formula, system, theory, remark, result
"(2×1)-reconstructed Si(100) surface with one Si–NH2 and one Si–H per dimer, all Si–NH2 on the same side of the row", "F atom (bonded to Si of the surface; one of 2 alike) of reacted F2 (split into 2 × F (on Si)), areal coverage of 0.85 per square nanometer", HSE06 ΔSCF on r2SCAN+rVV10 geometries, other products may be lower, "core-level F 1s binding energy (from the vacuum level of the adsorbate-free surface, calibrated to one measured line) 689.84 eV"
hydroxylated α-Al2O3(0001) surface with 15.3 bridging OH groups per nm², "F atom (in a molecule with no bond to the surface; bonded to C; one of 6 alike) of intact adsorbed hexafluoroacetylacetone (enol), areal coverage of 0.73 per square nanometer", r2SCAN ΔSCF on r2SCAN+rVV10 geometries, "its lab check passed, but had no case like this; at best metastable, as a reacted form is lower; less sure, as electrons probably drifted into a level that the hole pulls down", "core-level F 1s binding energy (from the vacuum level of the adsorbate-free surface, calibrated to one measured line) 693.50 eV"
"fluorinated monoclinic HfO2(-111), with 18.3 F per nm²", "surface F atom (bonded to 2 Hf; 0.1 Å above the adsorbate-free surface's top heavy atom; one of 2 alike) beside reacted F2 (split into 2 × F (on Hf)), coverage 0.76 per nm²", HSE06 ΔSCF on r2SCAN+rVV10 geometries, "its lab check passed, but had no case like this; the surface is metastable, as it has a lower form; other products may be lower", "core-level F 1s binding energy (from the vacuum level of the adsorbate-free surface, calibrated to one measured line) 693.41 eV"
"silanol-terminated SiO2 (α-cristobalite, (101) face) with 4.9 single ≡Si–OH sites per nm²", "F atom (bonded to Ta; F-Ta 1.84 Å) of intact adsorbed TaF5, areal coverage of 0.61 per square nanometer", HSE06 ΔSCF on r2SCAN+rVV10 geometries, "its lab check passed, but had no case like this", "core-level F 1s binding energy (from the vacuum level of the adsorbate-free surface, calibrated to one measured line) 692.32 eV"
clean (110) surface of molybdenum, "F atom (bonded to C; one of 3 alike) of intact adsorbed hexafluorobutadiene, areal coverage of 0.89 per square nanometer", PBEsol ΔSCF on r2SCAN+rVV10 geometries, "its lab check passed, but had no case like this; at best metastable, as a reacted form is lower", "core-level F 1s binding energy (from the Fermi level, calibrated to one measured line) 686.02 eV"
clean RuAl(110) slab, "F atom (bonded to Ta; F-Ta 1.88 Å) of intact adsorbed TaF5, areal coverage of 1.00 per square nanometer", r2SCAN ΔSCF on r2SCAN+rVV10 geometries, "its lab check passed, but had no case like this; a charge-transfer final state, so the main line may lie higher", "core-level F 1s binding energy (from the Fermi level, calibrated to one measured line) 684.01 eV"
"Ru(0001), with a full layer of H in fcc hollows", "F atom (in C4HF6; bonded to C; F-C 1.34 Å; one of 4 alike) of reacted hexafluorobutadiene (turned into C4HF6 (with H from the slab, on Ru)), coverage 0.99 per nm²", RPBE ΔSCF on r2SCAN+rVV10 geometries, "its lab check passed, but had no case like this; other products may be lower", "core-level F 1s binding energy (from the Fermi level, calibrated to one measured line) 686.96 eV"
clean (110) surface of tungsten, "F atom (bonded to 2 W of the surface) of reacted ClF3 (split into Cl (on W) and 3 × F (on W)), areal coverage of 0.88 per square nanometer", RPBE ΔSCF on r2SCAN+rVV10 geometries, "its lab check passed, but had no case like this; other products may be lower", "core-level F 1s binding energy (from the Fermi level, calibrated to one measured line) 684.48 eV"
bare C54-phase TiSi2(001), "F atom (bonded to C; F-C 1.34 Å; one of 2 alike) of intact adsorbed hexafluoroacetylacetone (enol), areal coverage of 0.64 per square nanometer", PBEsol ΔSCF on r2SCAN+rVV10 geometries, "its lab check passed, but had no case like this; the thin slab distorts; the surface is metastable, as it has a lower form", "core-level F 1s binding energy (from the Fermi level, calibrated to one measured line) 688.68 eV"